DFT results

crystal & space group & theory & remark & ΔHf [eV per atom] & experiment \\
\hline
VTaCuO6 & P1 & DFT-r2SCAN & not the ground state; doubtful: it includes the strain energy of another functional's geometry & -2.27 & - \\
SnNi4Pd4Ge3 & Fmm2 & DFT-PBEsol & - & -0.45 & - \\
Hf5C4N & I4/m & DFT-r2SCAN & - & -1.35 & - \\
Sc3CuCd3Si2 & P-62m & DFT-r2SCAN & - & -0.47 & - \\
strontium metatantalate & C2/m & MACE-MPA-0+D3(BJ) (machine-learned potential) & - & -3.19 & - \\
Mo3CrNb2 & R-3m & optB88-vdW & doubtful: it includes the strain energy of another functional's geometry & 0.09 & - \\
Nb2TeS2 & Cm & DFT (LDA) & doubtful: it includes the strain energy of another functional's geometry & -0.95 & - \\
VMoSe2Te2 & Pm & PET-OMat-S (machine-learned potential) & doubtful: it includes the strain energy of another functional's geometry & -0.48 & - \\
Pd2La2Ca & P4/mbm & PET-OMAD-S (machine-learned potential) & - & -0.67 & - \\
indium monophosphide & P4_2/mnm & DFT-HSE06 & - & -0.27 & InP (cubic, F-43m): formation enthalpy = -85 kJ/mol \\
BiPd12Mn2Sb & I4/mmm & DFT-r2SCAN & - & -0.35 & - \\
AuLiS2 & C2/m & DFT-r2SCAN & - & -0.62 & - \\